Simulation summary

[WC] ordered Hf0.25Ti0.75Si0.75Ge0.25 (Pm, #6): heat of formation = -0.79 eV per atom
[GGA-PBE] L21 InCu2Lu: calculated energy band gap = 0.00 eV